DFT results

Crystal	Symmetry	Theory	Minimum direct band gap (evGW0) [eV]	expt.
aluminium nitride	-	evGW0 from r2SCAN	6.60	band gap = 6.0 eV (wurtzite, 300 K)
monoclinic digallium trisulfide	Cc, No. 9	evGW0 from r2SCAN	3.55	optical gap = 3.44 eV (α, monoclinic)
pyrite-type MgSe2	-	evGW0 from r2SCAN	3.60	-
CaZrGeO5	P-1	evGW0 from r2SCAN	6.82	-